{"formula": "stishovite (SiO2)", "sg": "P42/mnm", "case": "neutral O vacancy, 24-atom cell, O-rich", "xc": "PBEsol", "remark": "doubtful: it includes the strain energy of another functional's geometry", "ΔE_f [eV]": 6.6}
{"formula": "LaCuOSe", "sg": "P4/nmm, No. 129", "case": "neutral antisite copper on the selenium sublattice (Cu_Se), 32-atom cell, from the pure elements", "xc": "PBE", "remark": "doubtful: it includes the strain energy of another functional's geometry", "ΔE_f [eV]": 3.3}